Computed values

r2SCAN on HSE06 geometries predicts that antisite nitrogen on the gallium sublattice (N_Ga) in GaN (charge +1, spin 1/2, about C3v symmetry, nucleus: Ga with 4 N at 1.91 to 2.04 Å, 2.91 Å from the atom with the most spin, mean of 3 alike) (remark: the isotropic part lacks core polarization; in a test radical the isotropic part was over 25% off the all-electron value) has an isotropic ⁶⁹Ga hyperfine coupling a of 75.4 MHz and an axial ⁶⁹Ga hyperfine coupling b (A∥ = a + 2b) of 8.67 MHz.
PBEsol on HSE06 geometries gives magnesium at the zinc position adjacent to an oxygen interstitial (Mg_Zn–O_i) in GaInO4Zn (P2/m) (Ga and Zn ordered in rows, charge +1, spin 1/2, about Cs symmetry, nucleus: Ga with 5 O at 1.86 to 2.21 Å, 3.57 Å from the atom with the most spin, mean of 2 alike) (remark: the isotropic part lacks core polarization) an isotropic ⁶⁹Ga hyperfine coupling a of -7.73 MHz and an axial ⁶⁹Ga hyperfine coupling b (A∥ = a + 2b) of 0.32 MHz.
hybrid DFT (HSE06) predicts that sodium at the gallium position (Na_Ga) in beta-Ga2O3 (charge -1, spin 1/2, on the Ga site with 6 O at a mean 2.00 Å, about C1 symmetry, nucleus: Ga with 6 O at 1.94 to 2.07 Å, 4.45 Å from the atom with the most spin) (remark: the isotropic part lacks core polarization) has an isotropic ⁶⁹Ga hyperfine coupling a of -6.27 MHz and an axial ⁶⁹Ga hyperfine coupling b (A∥ = a + 2b) of 0.77 MHz.
hybrid DFT (HSE06) predicts that Ga on As's site in zinc-blende GaAs (F-43m) (charge -1, spin 1/2, about C3v symmetry, nucleus: Ga with 3 As at 2.45 to 2.46 Å and 1 Ga at 2.55 Å, 2.55 Å from the atom with the most spin) (remark: the isotropic part lacks core polarization) has an isotropic ⁶⁹Ga hyperfine coupling a of 536 MHz and an axial ⁶⁹Ga hyperfine coupling b (A∥ = a + 2b) of 70.1 MHz.